{"formula": "CaPdAlSi2", "sg": "I-4m2", "xc": "HSE06", "volume [Å³/atom]": 18}